DFT results

Within DFT (LDA), ordered Hf0.5Ti0.5C (P4/mmm) (remark: doubtful: it includes the strain energy of another functional's geometry) is found to have a formation energy of -0.91 eV per atom. Within DFT (PBE), SnSi2Ge3 (I-4m2) is found to have a hole mass (harmonic mean over directions) of 0.084 m_e. Within DFT (PBEsol), Ga3Al3As4P2 (P1) is found to have a formation energy of -0.41 eV per atom. Within WC, the (11-20) surface of CuYOS (R3m) (7.6 Å film) is found to have an electron affinity of 2.41 eV. Within DFT (PBEsol), a (100)-oriented surface of rhodium ditelluride (RhTe2) (Pnnm) (t_film = 8.1 Å) is found to have a surface energy of 1.03 J/m². A (11-20)-oriented surface of ordered Ta0.25Nb0.75N (P-6m2) (t_film = 7.4 Å) was studied in DFT (PBE), where its work function equals 3.97 eV. Measurements on K (Im-3m) find a work function of 2.26 eV. Within DFT (PBE), a (111)-oriented surface of bcc potassium metal (t_film = 16.6 Å) is found to have a work function of 2.15 eV. Ga4TeSeS2 (Cm) was studied in rev-vdW-DF2, where its mean electron effective mass equals 0.16 electron masses. Within rVV10, Ge2SbInS5 (P3m1) is found to have a formation energy of -0.46 eV per atom. Within MACE-MPA-0 (machine-learned potential), a (0001)-oriented surface of hexagonal chromium disilicide (t_film = 6.4 Å) is found to have a surface energy of 1.67 J/m². Measurements on Si3N4 (amorphous) find an electron affinity of 2.1 eV. Within DFT (r2SCAN), a (0001)-oriented surface of beta-silicon nitride (P6_3/m) (t_film = 7.3 Å) is found to have an electron affinity of 3.64 eV. In the lab, bulk Sb2Se3 (orthorhombic, Pnma) shows a band gap of 1.2 eV. Within HSE06@PBE, a freestanding sheet of antimony triselenide (Sb2Se3) (Pnma) (1-layer-thick film) is found to have a calculated band gap of 1.33 eV.